Simulation summary

Within HSEsol, Ta_Ti in TiWCoPt (space group Pmmm, #47) (1 out of 8) is found to have a density of states within about 0.4 eV of the Fermi energy of 0.583 states/eV per atom.